When orthorhombic In2Al5GaSb2As6 [Fmm2, orthorhombic] is calculated with LDA (remark: doubtful: it includes the strain energy of another functional's geometry), the formation energy is -0.3 eV/atom.
We ran vdW-DF-C09 on Pb4Zr3TiO12 [Cm] (remark: doubtful: it includes the strain energy of another functional's geometry) and found that its formation energy is -2.7 eV/atom.
We ran r2SCAN on rhombohedral Ag3Ga2 [R-3, rhombohedral] and found that its formation energy is 0.1 eV/atom.
When Mg5Zn3O8 [Pm] is calculated with r2SCAN (remark: doubtful: it includes the strain energy of another functional's geometry), the formation energy is -2.4 eV/atom.
When tetragonal Ni5Ga4Al [P4/mmm, tetragonal] is calculated with r2SCAN+rVV10, the formation energy is -0.4 eV/atom.
When cubic TaRuCu4 [F-43m, cubic] is calculated with r2SCAN, the formation energy is 0.0 eV/atom.
We ran PBEsol on SiO2 [P212121] and found that its formation energy is -2.9 eV/atom. In experiments on SiO2 (crII), the formation enthalpy is -910.7 kJ/mol, or -3.1463 eV/atom (298.15 K, crystalline, low-temperature phase).
When tetragonal V3W5 [P4/mmm, tetragonal] is calculated with HSE06 (remark: doubtful: it includes the strain energy of another functional's geometry), the formation energy is -0.1 eV/atom.